Q: What does r²SCAN+rVV10 with HSE06 band edges give for cubic NaCl(100) grown on tetragonal ZnSnAs2(100)?
A: The valence offset (film less substrate) is -2.52 eV and the conduction offset (film less substrate) is 3.52 eV.

Task: estimate the r²SCAN+rVV10 with HSE06 band edges result for B1 MgO(100) grown on tetragonal MgSiAs2(001).
Answer: valence offset (film less substrate) -1.39 eV and conduction offset (film less substrate) 3.55 eV

Task: estimate the r²SCAN+rVV10 with HSE06 band edges result for monolayer ZrS2 on Cu(100) (remark: this method failed a lab check: a barrier's change between two contacts, against spectra).
Answer: electron barrier 0.355 eV and hole barrier 1.63 eV

Q: What does r²SCAN+rVV10 with HSE06 band edges give for a CaF2-type NiSi2(111)/antifluorite K2Te(111) stack (remark: this method failed a lab check: a barrier's change between two metals on one substrate)?
A: The electron barrier is 1.37 eV and the hole barrier is 1.41 eV.

Task: estimate the r²SCAN+rVV10 result for cubic CoCr2O4(111) on top of α-Li2O(111).
Answer: work of separation 0.568 J/m², shortest distance across 1.89 Å and interface dipole 2.18 eV

Task: estimate the r²SCAN+rVV10 result for face-centered cubic Rh(110) on top of tetragonal WSi2(101), coincidence cell 3.
Answer: work of separation 4.94 J/m², shortest distance across 2.29 Å and contact potential -0.594 eV

Q: What does r2SCAN give for a CaMg electrode on a-Al2O3 (remark: a learned potential made the glass; this method failed a lab check: effective work function on HfO₂)?
A: The effective work function is 3.31 eV.

Q: What does r2SCAN give for Hf3InC2 MAX phase?
A: The net moment is 0.00 μB/atom.

Q: What does r²SCAN+rVV10 with HSE06 band edges give for Pca21 ZrO2(100) on R-3c Ga2O3(01-12)?
A: The valence offset (film less substrate) is -0.413 eV and the conduction offset (film less substrate) is 0.454 eV.
In experiments on the interface of ZrO2 with Ga2O3, the valence band offset is 0.3 eV (ZrO2's edge is the higher, single crystal, ZrO2 by ALD, XPS Kraut method). In experiments on the interface of ZrO2 with Ga2O3 (β), the conduction band offset is 1.2 eV (in size, (-201) face, ZrO2 by ALD).

Q: What does HSE06 give for BiGaGe7O18 (space group P-421m)?
A: The calculated least direct gap is 0.56 eV and the calculated band gap with spin-orbit coupling is 0.61 eV.

Task: estimate the r²SCAN+rVV10 result for cubic ZnS(110) on top of orthorhombic SiS2(010).
Answer: work of separation 0.157 J/m², shortest distance across 3.49 Å and interface dipole 0.0844 eV

Q: What does r²SCAN+rVV10 with HSE06 band edges give for R-3c AlF3(01-12) on P2/c NiWO4(010)?
A: The valence offset (film less substrate) is -5.84 eV and the conduction offset (film less substrate) is 1.02 eV.

Q: What does r²SCAN+rVV10 with HSE06 band edges give for a tetragonal CuAl2(211)/cubic AlSb(110) stack (remark: this method failed a lab check: a barrier's change between two metals on one substrate)?
A: The electron barrier is 0.905 eV and the hole barrier is 0.649 eV.

Task: estimate the r2SCAN result for Al on BeTe(110).
Answer: interface energy 0.703 J/m²

Task: estimate the r2SCAN result for LaNi3In2 (space group P6/mmm) (remark: the crystal is unstable).
Answer: energy given off on taking up solid Al 2.79 eV per Al atom

Q: What does r²SCAN+rVV10 with HSE06 band edges give for cubic KZnF3(100) grown on hexagonal MoS2(0001)?
A: The valence offset (film less substrate) is -2.18 eV and the conduction offset (film less substrate) is 2.76 eV.

Task: estimate the HSE06 + SOC result for InAs0.3125P0.6875/Ge0.875Sn0.125 on In0.8125Ga0.1875P(110).
Answer: hole barrier from the first layer into the second -0.766 eV, calculated first layer's gap 1.06 eV and calculated second layer's gap 0.123 eV

Task: estimate the r²SCAN+rVV10 with HSE06 band edges result for the Ir(001)–HfO2(210) (polar orthorhombic hafnia type) interface.
Answer: electron barrier 3.26 eV

Task: estimate the r²SCAN+rVV10 with HSE06 band edges result for cubic AlAs(111)A grown on hexagonal CdS(10-10).
Answer: valence offset (film less substrate) 1.23 eV and conduction offset (film less substrate) 1.02 eV

Task: estimate the r²SCAN+rVV10 result for Pm-3m ZrIr3(110) on P63/mmc Cd(10-10).
Answer: work of separation 3.32 J/m², shortest distance across 2.69 Å and contact potential 0.709 eV

Q: What does HSE06 + SOC give for In0.4375Ga0.5625As/In0.1875Al0.8125As on In0.5Al0.5As(001)?
A: The electron barrier from the first layer into the second is 0.740 eV, the hole barrier from the first layer into the second is 0.382 eV, the calculated first layer's gap is 0.645 eV and the calculated second layer's gap is 1.77 eV.

Q: What does r²SCAN+rVV10 give for rhombohedral NaTlO2(10-14) on top of trigonal SiO2(01-11)?
A: The shortest distance across is 1.60 Å.

Task: estimate the r²SCAN+rVV10 with HSE06 band edges result for a C15 PrPt2(110)/β-Li3Sb(110) stack, coincidence cell 2 (remark: this method failed a lab check: a barrier's change between two metals on one substrate; 4f levels left out).
Answer: electron barrier 0.623 eV and hole barrier 0.405 eV

Q: What does r2SCAN give for Dy on AlP(110)?
A: The interface energy is -2.36 J/m².